Computed values

When hydrolysis of GeH(SiH3)(OH)–SiH3 (a cluster mimicking SiGe) at the Ge–Si bond promoted by H3PO4(aq) (adduct-free direct pathway, 1 M etchant, 3 added explicit waters) is calculated with LC-ωPBE-D3(BJ)/SMD//B3LYP-D4 (remark: this method missed its lab check; ωB97M-V's barriers for Ge and SiGe are far above those from measured etch rates), the Gibbs free energy barrier at 25 °C (largest rise from the reactants or any preceding minimum) is 177.3 kJ mol⁻¹ and the common logarithm of the transition-state theory (TST) rate per bond per second in 1 molar etchant at 25 °C is -18.3.
When a free-standing 0.71 nm thick (111) film of Au [Fm-3m] (3 atomic layers, with 6.8 F atoms/nm² adsorbed in an ordered layer on the top face) is calculated with PBEsol on rescaled r2SCAN geometries (remark: not checked against measurements), the adsorption energy per F atom relative to ½ F2 (negative = bound, no ZPE) is -1.61 eV.
We ran r2SCAN on wurtzite GaN with Sr on 12.5% of the cation sites and Ge on 12.5% of the cation sites (stress-free, one quasi-random Ga36Sr6Ge6N48 cell, uniform polarization reversal through the layered hexagonal structure) (remark: not checked against measurements) and found that its activation barrier for ferroelectric switching is 433.5 meV per formula unit, its E_reversed − E_initial (dopants fixed in place) is -6.0 meV per formula unit and its spontaneous polarisation along c, taken as half the switched charge is 125.5 μC cm⁻².
We ran PBEsol ΔSCF on r2SCAN+rVV10 geometries on a C atom (bonded to 3 H and N; one of 3 alike) of intact adsorbed AlH3(NMe3) on bare Cu(111) surface (1.14 nm⁻² coverage) (remark: its lab check passed, but had no case like this; at best metastable, as a reacted form is lower; the hole is probably overscreened in this small cell; a charge-transfer final state, so the main line may lie higher) and found that its C 1s binding energy (referenced to the Fermi level, calibrated to one measured line) is 287.05 eV.
When Zn-Ge co-doped wurtzite AlN with 4.17% Zn and 4.17% Ge on the cation sites (zero pressure, one Al44Zn2Ge2N48 SQS) is calculated with r2SCAN+rVV10, the Q_Bader(Ge), mean is 2.08 e.
We ran optB88-vdW//rev-vdW-DF2 on the Si2Cl6* → 2 SiCl3* step on the Si-terminated Mo3Si(110) surface at a precoverage of 3.0 N(CH3)2 per nm² (1.35 nm² surface supercell) (remark: the same calculation in rev-vdW-DF2 missed its lab check on clean surfaces' barriers; the layer rearranges into a higher form than its reference, and a lower one may exist; no saddle was found on the path; it binds differently on the clean surface; the clean surface's value is doubtful) and found that its change in energy of the proposed path's highest point on going from the clean to the covered surface, both measured from the gas is 0.87 eV.
We ran HSE06-D3(BJ)//r2SCAN+rVV10 with a CCSD(T) cluster correction on the etch step (*NH)SiF(CH3)2 + HCl(g) → *NH2 + SiClF(CH3)2(g) (HCl breaking the last Si-N back bond) on α-cristobalite SiO2(101) slab terminated by 4.9 single Si–OH groups per nm² of surface (1.63 nm² supercell) (remark: r2SCAN+rVV10 missed its lab check on barriers; a higher saddle may lie on the way; the saddle covers only a later part of the step) and found that its activation barrier relative to the adsorbed reactants is 0.73 eV and its transition-state energy relative to the separated reactants is 0.27 eV.
When a random distribution of nickel vacancies in trinickel aluminide (Ni3Al) [Pm-3m] (starting from ferromagnetic order, with defects on 4% of nickel positions, or 2.9 out of 100 sites in the crystal) is calculated with LDA on PBEsol geometries (remark: any ferromagnetism of this host is weak, and may not be real), the Fermi-level DOS per atom is 1.2 states/(eV atom).
When an ordinary Si–O bond near the interface between the SiO2 film and the GaN(1-100) surface (1.3 Å into the amorphous SiO2 from interface 1, total charge 0, reaction: Si-O + HF → Si-F + H-O) is calculated with HISS (remark: one path at one site in one model; an end point may not be fully relaxed; not checked against measurements), the formation energy of the initial state from the neutral site and gas-phase HF is 0.08 eV, the TS energy referenced to the separated reactants, neutral site and gas-phase HF is 1.90 eV and the EFS relative to neutral site + HF(g) is 1.11 eV.
When the gas-phase reaction Ru(chd)(CO)2 + SiH3NHSiH3 → RuH(N(SiH3)2)(chd)(CO)2 (second reactant: a molecular model of an imide bridge; surface modeled: silicon nitride; chd: 1,3-cyclohexadiene) is calculated with r2SCAN-D4//ωB97X-D3(BJ) (remark: not checked against measurements; the new group bends back onto the metal, which a surface may not allow; a species has a lower, rearranged form; an atom bridges the metal and another atom in the product), the molar reaction enthalpy ΔrH at T = 298 K is -28.4 kJ mol⁻¹.
When interphase-boundary diffusion of Co along coincidence-matched Cu(111)/N-terminated WC-prototype TaN(0001) (commensurate 4:3 interface supercell, rotated 30°, TaN strained -0.6%/-0.6%) is calculated with PBEsol (remark: the same calculation in r2SCAN missed its lab check; an idealized interface), the migration barrier of the Co_Cu–V_Cu complex in the [-101] direction is 1.06 eV and the migration barrier of the Co_Cu–V_Cu complex in the [1-21] direction is 1.06 eV.
When a Ta atom (in C12H29N3Ta; bonded to 3 N, and to N of the surface) of the adsorbed product of the step N-H* + Ta(NtBu)(NEt2)3 → N-Ta(NtBu)(NEt2)2* + HNEt2 on (0001)-oriented β-Si3N4 with surface concentrations of 6.0 × 10¹⁴ NH2/cm² and 6.0 × 10¹⁴ NH/cm² (0.67 nm⁻² coverage) is calculated with HSE06 ΔSCF on r2SCAN+rVV10 geometries (remark: its lab check passed, but had no case like this; its calibration, in a metal, may not carry over; the product may have lower forms; less sure for a transition metal in a compound), the binding energy Eb of the tantalum 4f7/2 level with respect to the vacuum level of the surface without adsorbates (calibrated to one measured line) is 28.16 eV.
When a Ga atom (bonded to 4 O; 3.61 Å from the defect) at an O vacancy (charge 0; the missing O was bonded to 3 In; nearest metals In at 1.6 Å, In at 1.8 Å, In at 2.3 Å, Ga at 3.6 Å and In at 3.8 Å) in a-In-Ga-O (cation ratio In:Ga = 3:1) is calculated with HSE06 on r2SCAN geometries (remark: such values missed their lab check; a learned potential made the glass), the ⁷¹Ga quadrupolar coupling constant C_Q is -9.7 MHz.
We ran r2SCAN-D4/SMD//B3LYP-D4 on aqueous-phase scission of the aluminum–antimony bond in AlCl2(H2O)-SbH2 (a molecular model for AlSb) by H3PO4 (pathway with the entering group first bound to the metal, at 1 M etchant with 3 more explicit waters) (remark: this method missed its lab check; includes the metal's uptake of water; the metal may hold too few waters) and found that its reactant-complex free energy at 25 °C, referenced to the free reactants is -2.6 kJ mol⁻¹, its G(TS1) − G(separated reactants) for Al–O bond formation with H transfer at 25 °C is 16.8 kJ mol⁻¹, its ΔG of the intermediate vs. separated reactants (bond intact, new ligand other than H2O on the metal, 25 °C) is -35.8 kJ mol⁻¹, its Gibbs free energy ΔG at 25 °C of the second transition state, involving cleavage of the Al–Sb bond and 2 hydrogen transfers, referenced to infinitely separated reactants is -1.0 kJ mol⁻¹ and its product-complex free energy at 25 °C, referenced to the free reactants is -111.7 kJ mol⁻¹.
When the etch step CH3Cl(g) → CH3 (on 1 Ti) + Cl (on 1 Ti) (CH3Cl breaking its C-Cl bond) on clean TiN(100) surface (surface unit cell of 1.16 nm²) is calculated with r2SCAN+rVV10 (remark: its electronic state is in doubt), the q_Bader(Ti, reacting atom) at the TS is 1.90 e, the q_Bader(N, reacting atom) at the TS is -1.75 e, the q_Bader(C, reacting atom) at the TS is -0.02 e and the q_Bader(Cl, reacting atom) at the TS is -0.50 e.
When a nearest-neighbor Fe_Ga–N_i pair in wurtzite gallium nitride [P63mc] (M_tot = 4 μ_B at q = +2, M_tot = 3 μ_B at q = +1) is calculated with r2SCAN (remark: the spin is unsure; may be a broken-symmetry spin state; one charge would lose its carrier to a band; such energies were too low in their lab check), the vertical transition energy for radiative electron capture, initial charge state +2 is 1.79 eV and the vertical hole photoionization energy of the defect in charge state +2 is 0.57 eV.
When the cleavage of adsorbed CH3 to adsorbed CH2 plus adsorbed H on Co/Si-terminated CoSi(100) precovered to 6.8 CH3 per nm² (1.17 nm² surface supercell) is calculated with RPBE//rev-vdW-DF2, the ΔΔE_TS (covered − clean, each vs. gas phase) is 0.92 eV.
When [Si(C3H2O4)2(OH)2]2− in water (octahedral, singlet, ligand bound by 4 carboxyl O; ligand, in any protonation state: malonate) is calculated with B3LYP-D4/C-PCM with 12 explicit outer waters, the ⟨r(Si–O_carboxyl)⟩ is 1.817 Å, the d_avg(Si–OH) is 1.720 Å, the number of hydrogen bonds donated to outer-sphere water molecules is 1 and the number of H-bonds accepted from outer-shell waters is 9.
When the reaction Zr* + 4 F* + Ga(NMe2)3(g) → Zr vacancy + ZrF3(NMe2)(g) + GaF(NMe2)2(g) at a top Zr atom (originally bonded to 6 F; already out on the surface, 6.4 Å from its lattice site) on fluorinated m-ZrO2(-111) with 18.0 F/nm² (for a reconstructed variant of the surface, lateral cell area 1.33 nm²) is calculated with RPBE//r2SCAN+rVV10 (remark: r2SCAN+rVV10 missed its lab check on which materials etch; the surface has many rebuilt forms, and lower ones may exist; the surface is metastable, as it has a lower form), the net reaction energy per atom removed is 1.19 eV.
We ran HSE06 on r2SCAN+rVV10 geometries on a bilayer of PtSSe (S-Pt-Se from the bottom) in AbC BaC stacking (registry given bottom first, anions in caps) (remark: not checked against measurements) and found that its calculated energy gap is 1.44 eV.
When the gas-phase PtCl2(CO)2···Ga(CH3)3 adduct formed prior to ligand exchange to Pt(CH3)Cl(CO)2 and Ga(CH3)2Cl (calculated as a singlet) is calculated with r2SCAN-D4//ωB97X-D3(BJ) (remark: not checked against measurements), the relative enthalpy ΔH at 298 K (isolated reactants taken as zero) is -31.2 kJ mol⁻¹.
When near-surface outward diffusion of atomic F in the Si-terminated ZrSi2(021) slab (c < a < b axes, F loading 1.6 atoms/nm², from the preferred subsurface site (depth 0–2.58 Å) out to the preferred surface site) is calculated with BEEF-vdW + harmonic transition-state theory on rescaled rev-vdW-DF2 geometries and vibrations (remark: not checked against measurements), the base-10 logarithm of the rate constant in s⁻¹ at 200 °C is 9.4, the base-10 logarithm of the rate constant in s⁻¹ at 300 °C is 10.0 and the base-10 logarithm of the rate constant in s⁻¹ at 400 °C is 10.4.
When a Bi_Y center in cubic yttrium oxide (charge -1, spin 1/2, on the Y site with 6 O at a mean 2.28 Å, about C3 symmetry, nucleus: O with 4 Y at 2.25 to 2.32 Å, 5.69 Å from the atom with the most spin, mean of 3 alike) is calculated with r2SCAN on HSE06 geometries (remark: this charge is never the stable one), the ¹⁷O CQ is -0.92 MHz and the spin density integrated over the atom's Voronoi cell is 0.002 electrons.
We ran RPA@PBEsol//r2SCAN+rVV10 on the reaction 1/2 I2(g) → I(surface) on initially bare Si(100), with buckled dimers (p(2×2)), after adsorbing 3.4 I per nm² (1.18 nm² cell) (remark: r2SCAN+rVV10 missed its lab check on metals) and found that its mean reaction energy between zero coverage and this coverage is -1.92 eV.